Within r²SCAN+U, SmCoB5O10 [P21/c] is found to have an average QTAIM atomic volume of Sm of 14.6 Å^3, an average QTAIM atomic volume of Co of 9.8 Å^3, an average QTAIM atomic volume of B of 1.3 Å^3 and an average QTAIM atomic volume of O of 12.3 Å^3. Cl3 I4 Nb3 S1 [#156] was studied in HSE06, where its computed direct gap E<sub>g</sub>^dir equals 1.67 eV, its computed E<sub>g</sub>^SOC equals 1.46 eV and its computed lowest direct bandgap including spin-orbit interaction equals 1.54 eV. Within r2SCAN, La1 Si1 Ta1 [#129] is found to have a modulus of rigidity (G) of 41.0 GPa, an E of 104 GPa, a ν of 0.27, a mass density of 8.28 g/cm³, a bulk modulus of 69.7 GPa and a universal anisotropy index A^U of 1.6. Within r2SCAN, Cu1 S1 Y3 [#62] is found to have a color coordinate L* of 73, a CIE 1976 a* coordinate of 0.00, a CIE b* of 14 and a CIELAB chroma C* of 14.